{"compound": "α-cristobalite SiO2(101) with 4.9 single silanols per nm²", "system": "band of the O-H stretch of hydrogen-bonded OH bonded to Hf and Si (one mode per cell) at the reacting site before the step O-HfI3* + H2S → O-HfI2(SH)* + HI (earlier: HfI4 binds at O-H and loses I as HI), 1.6 nm² cell", "method": "DFT (PBEsol)", "remark": "not checked against measurements", "infrared intensity (per cell, field normal to the surface) [km/mol]": 8.8}